Calculated properties

harmonic transition-state theory on optB88-vdW//rev-vdW-DF2 run on reaction Mo((CH3)3CN)2Cl2* → Mo((CH3)3CN)2Cl* + Cl* on Mo(110) precovered with 14.3 Al per nm², in-plane cell area 1.75 nm² (remark: the same calculation in rev-vdW-DF2 missed its lab check on clean surfaces' barriers; may be too fast, as any rise to the separated fragments isn't counted) finished: log10 of the reactive uptake coefficient per gas-surface collision at T = 300 °C = 0.0
harmonic transition-state theory on rev-vdW-DF2 run on the reaction Ir(hfac)(CO)2* → Ir(CF3C(O)CC(CF3)O)(CO)2* + H* on Ir(111) precovered with 5.6 NH per nm², 1.61 nm² cell, hfac: hexafluoroacetylacetonate (remark: this method missed its lab check on clean surfaces' barriers; the layer has a lower arrangement that the search missed; the barrier may be too high, as the path starts above the reactants' lowest state; counts from the reactant's rearranged layer; the top may be too high, as its layer is in a higher form than the reactant's; the search may have missed a lower arrangement of the layer; may be too fast, as any rise to the separated fragments isn't counted) finished: common logarithm of the reaction probability per surface collision from the gas phase at 300 °C, layer blocking not included = 0.0
harmonic transition-state theory on RPBE//rev-vdW-DF2 run on SiH3CH3* → SiH2CH3* + H* on Ru/Si-terminated CsCl-type RuSi(110) with 13.4 O/nm² preadsorbed, in-plane cell area 0.97 nm² (remark: the layer has a lower arrangement that the search missed; the surface itself rearranges; counts from the reactant's rearranged layer; the top may be too high, as its layer is in a higher form than the reactant's; may include a further rebuilding of the surface; the barrier may be too low, as DFT didn't follow the whole path) finished: common logarithm of the reaction probability per surface collision from the gas phase at 300 °C, layer blocking not included = -23.1
harmonic transition-state theory on optB88-vdW//rev-vdW-DF2 run on (CH3)3CNH2(ads) → CH3C(CH2)(CH3)NH2(ads) + H(ads) on Ru(0001) at a Cl precoverage of 5.9 nm⁻², in-plane cell area 1.02 nm² (remark: the same calculation in rev-vdW-DF2 missed its lab check on clean surfaces' barriers; any barrier to entering the layer is left out; may be too fast, as any rise to the separated fragments isn't counted) finished: common logarithm of the reaction probability per surface collision from the gas phase at 300 °C, layer blocking not included = -1.4
harmonic transition-state theory on rev-vdW-DF2 run on surface reaction CH3CH(CH3)OH(ads) → CH3CH(CH3)O(ads) + H(ads) on Cp-covered Rh(111) (1.9 Cp nm⁻²), in-plane cell area 1.57 nm² (remark: this method missed its lab check on clean surfaces' barriers; any barrier to entering the layer is left out; may be too fast, as any rise to the separated fragments isn't counted) finished: common logarithm of the reaction probability per surface collision from the gas phase at 300 °C, layer blocking not included = -1.5
harmonic transition-state theory on RPBE//rev-vdW-DF2 run on Br loss from SiBrI3* to give SiI3* and Br* on Si-terminated C49-TiSi2(021) (a axis shortest, b axis longest) (remark: a lower path, on which other bonds change too, may exist; further bonds break past the saddle) finished: log10 of the reactive uptake coefficient per gas-surface collision at T = 300 °C = -12.9
harmonic transition-state theory on r²SCAN+rVV10//rev-vdW-DF2 run on RuH2(PF3)4* → RuH(PF3)4* + H* step on RuAl(100) with Al termination and 13.6 H per nm² preadsorbed, in-plane cell area 1.61 nm² (remark: the same calculation in rev-vdW-DF2 missed its lab check on clean surfaces' barriers; any barrier to entering the layer is left out; only an estimate, as no saddle converged; may be too fast, as any rise to the separated fragments isn't counted) finished: common logarithm of the reaction probability per surface collision from the gas phase at 300 °C, layer blocking not included = 0.0
harmonic transition-state theory on r²SCAN+rVV10//rev-vdW-DF2 run on reaction Co(Me-amd)2* → Co(CH3NC(CH3)NCH2)(Me-amd)* + H* on Co/Si-terminated CoSi(100) precovered with 2.6 N(CH3)2 per nm², 1.56 nm² cell, Me-amd: N,N'-dimethylacetamidinate (remark: the same calculation in rev-vdW-DF2 missed its lab check on clean surfaces' barriers; the slab's lower magnetic state isn't used; may be too fast, as any rise to the separated fragments isn't counted; may be bound too weakly, as this method favours another spin) finished: common logarithm of the reaction probability per surface collision from the gas phase at 300 °C, layer blocking not included = 0.0
harmonic transition-state theory on optB88-vdW//rev-vdW-DF2 run on elementary step SiH3CH3* → SiH2CH3* + H* on the Si termination of tetragonal WSi2(112) at 16.9 nm⁻² F precoverage, in-plane cell area 1.24 nm² (remark: the same calculation in rev-vdW-DF2 missed its lab check on clean surfaces' barriers; the layer has a lower arrangement that the search missed; the surface itself rearranges; counts from the reactant's rearranged layer; the top may be too high, as its layer is in a higher form than the reactant's; may include a further rebuilding of the surface) finished: common logarithm of the reaction probability per surface collision from the gas phase at 300 °C, layer blocking not included = -16.4
harmonic transition-state theory on optB88-vdW//rev-vdW-DF2 run on SiH2I2* → SiH2I* + I* on the Ni-terminated (100) surface of δ-Ni2Si (b < a < c setting) with 2.9 CH2CHCH2/nm² preadsorbed, in-plane cell area 1.05 nm² (remark: the same calculation in rev-vdW-DF2 missed its lab check on clean surfaces' barriers; the barrier may be too high, as the path starts above the reactants' lowest state; the saddle has no imaginary mode on a rigid slab; the layer rearranges into a higher form than its reference, and a lower one may exist; the barrier may be too low, as DFT didn't follow the whole path) finished: common logarithm of the reaction probability per surface collision from the gas phase at 300 °C, layer blocking not included = -1.9
harmonic transition-state theory on rev-vdW-DF2 run on reaction TiCl4* → TiCl3* + Cl* on Al-terminated γ-TiAl(110) precovered with 8.8 Cl per nm², in-plane cell area 1.37 nm² (remark: this method missed its lab check on clean surfaces' barriers; the layer has a lower arrangement that the search missed; the surface itself rearranges; the layer rearranges into a higher form than its reference, and a lower one may exist; the search may have missed a lower arrangement of the layer; may include a further rebuilding of the surface; the layer is metastable; only an estimate, as no saddle converged; may be too fast, as any rise to the separated fragments isn't counted) finished: common logarithm of the reaction probability per surface collision from the gas phase at 300 °C, layer blocking not included = -22.3
harmonic transition-state theory on r²SCAN+rVV10//rev-vdW-DF2 run on reaction Ni(iPr-amd)2* → Ni(CH3CH(CH3)NC(CH3)NC(CH3)CH3)(iPr-amd)* + H* on Al/Ni-terminated NiAl(110) precovered with 0.6 iPr-amd per nm², 1.64 nm² cell, iPr-amd: N,N'-diisopropylacetamidinate (remark: the same calculation in rev-vdW-DF2 missed its lab check on clean surfaces' barriers; any barrier to entering the layer is left out; may be too fast, as any rise to the separated fragments isn't counted) finished: common logarithm of the reaction probability per surface collision from the gas phase at 300 °C, layer blocking not included = -1.7